MACE-MPA-0 (machine-learned potential) predicts that HfZr<sub>2</sub>SiO<sub>8</sub> (R-3m) has an elastic tensor component C<sub>44</sub> of 180.5 GPa, a Poisson's ratio (Voigt–Reuss–Hill average) of 0.356, a polycrystalline longitudinal elastic wave velocity v<sub>l</sub> of 6.956 km s⁻¹, a S-wave velocity of the polycrystalline material of 3.289 km s⁻¹ and an elastic Debye temperature θ<sub>D</sub> of 504.4 K.
DFT (PBE) gives GeSc<sub>2</sub>SeTe<sub>3</sub> (Imm2) (-2.4% biaxial strain in the (001) plane) a lattice parameter along the a axis of 5.672 angstrom, a unit-cell parameter b of 5.749 angstrom, a unit cell dimension c of 11.68 angstrom, a volumetric mass density of 5.441 g cm⁻³, a mean nearest-neighbor separation of 2.757 angstrom and a shortest Se nearest-neighbour distance of 2.549 angstrom.
SevenNet-l3i5 (machine-learned potential) gives YSiGeNbO<sub>8</sub> (I-4m2) a minimum optical phonon frequency ω<sub>min</sub> at the Γ point (imaginary modes negative) of 102.3 cm-1.
DFT (PBEsol) gives B2 cobalt aluminide a bulk elastic modulus of 196 GPa. Experimentally, it has a bulk modulus of 162 GPa (CsCl type).
DFT-LDA gives tin monoxide (SnO) (F-43m) an energy relative to the P4/nmm phase of 536.6 meV per atom.
PET-OMat-S (machine-learned potential) gives Pd<sub>2</sub>Au (Cmcm) a volume of 16.1 A^3/atom.
r²SCAN+D3(BJ)-ATM predicts that SbI<sub>3</sub>Cl<sub>8</sub> (P-1) has a theoretical smallest direct gap of 1.486 eV.
DFT (PBE) gives Ti<sub>2</sub>N<sub>2</sub>O (I4/mmm) a Hill-averaged shear modulus G<sub>H</sub> of 44.35 GPa, a modulus of elasticity (Hill average) of 122.4 GPa, a Poisson's ratio (Voigt–Reuss–Hill average) of 0.380, a polycrystalline longitudinal elastic wave velocity v<sub>l</sub> of 8.389 km s⁻¹ and a S-wave velocity of the polycrystalline material of 3.696 km s⁻¹.